Simulation summary

According to r2SCAN meta-GGA, Ni3Fe2Mn(100) (C2/m, #12) (3.7 Å slab) has an electronic DOS in a window of about ±0.2 eV centered on the Fermi energy of 0.677 states/eV per atom, a spin polarization near the Fermi level of -55.78 % and a largest on-site spin moment of 3.631 μB.
According to HSEsol, Nb3Ta2Zr(110) (P4/mmm, #123) (9.3 Å slab) has an electronic DOS in a window of about ±0.2 eV centered on the Fermi energy of 1.054 states/eV per atom.
At the HSE06 hybrid DFT level, Rh3MnZr4(110) (P4/mmm, #123) (4.6 Å slab) (remark: doubtful) shows an electronic DOS in a window of about ±0.2 eV centered on the Fermi energy of 0.668 states/eV per atom.
At the HSE06 hybrid DFT level, ScBaAs(101) (P4/nmm, #129) (4.0 Å slab) shows an electronic DOS in a window of about ±0.2 eV centered on the Fermi energy of 1.144 states/eV per atom.
At the HSE06 hybrid DFT level, a (001) film of Ir6TiMg5 (around 13 Å thick, {110} surface in the parent cubic setting) shows an electronic DOS in a window of about ±0.2 eV centered on the Fermi energy of 0.298 states/eV per atom.
At the MGGAC level, In3Sb2(10-10) (P-3m1, #164) (4.2 Å slab) (remark: doubtful) shows an electronic DOS in a window of about ±0.2 eV centered on the Fermi energy of 0.552 states/eV per atom.
According to r2SCAN meta-GGA, Sn4NiCo(11-20) (R-3m, #166) (6.5 Å slab) (remark: doubtful) has an electronic DOS in a window of about ±0.2 eV centered on the Fermi energy of 0.692 states/eV per atom.
At the DFT (PBEsol) level, the (100) surface of EuIn2Ir4Ge4 (I-42m) (10.4 Å film) shows an electronic DOS in a window of about ±0.2 eV centered on the Fermi energy of 0.908 states/eV per atom, a spin polarization near the Fermi level of 44.25 % and a largest on-site spin moment of 6.820 μB.
At the r2SCAN+SOC level, Tl3Sm (Pm-3m, #221) shows an electronic DOS in a window of about ±0.2 eV centered on the Fermi energy of 1.133 states/eV per atom, a largest on-site spin moment of 5.400 μB and a max. abs. orbital moment on a single atom of 0.736 μB.
According to DFT (PBEsol), the (100) surface of SrPtZn (P4/nmm) (8.7 Å film) (remark: doubtful) has an electronic DOS in a window of about ±0.2 eV centered on the Fermi energy of 0.364 states/eV per atom.
At the DFT-LDA level, a (001) film of PdIrHf2 (roughly 9 angstroms thick, using the ordered phase's crystallographic axes, outermost iridium atoms replaced by rhodium) shows an electronic DOS in a window of about ±0.2 eV centered on the Fermi energy of 0.730 states/eV per atom.
According to HSE06 hybrid DFT, La3In2 (Immm) has an electronic DOS in a window of about ±0.2 eV centered on the Fermi energy of 0.621 states/eV per atom.
At the DFT (PBEsol) level, AuZr(110) (P4/nmm, #129) (12.4 Å slab) shows an electronic DOS in a window of about ±0.2 eV centered on the Fermi energy of 0.713 states/eV per atom.
According to DFT (PBEsol), Al4Ni3Ru(110) (P4/mmm, #123) (4.2 Å slab) has an electronic DOS in a window of about ±0.2 eV centered on the Fermi energy of 0.709 states/eV per atom.
According to vdW-DF, Al4Co2Ir(0001) (R-3m, #166) (6.5 Å slab) has an electronic DOS in a window of about ±0.2 eV centered on the Fermi energy of 0.669 states/eV per atom.
According to DFT-LDA, PdTa3 (Cmmm, #65) has an electronic DOS in a window of about ±0.2 eV centered on the Fermi energy of 0.958 states/eV per atom and a mean carrier speed at the Fermi energy of 4.028 10⁵ m/s.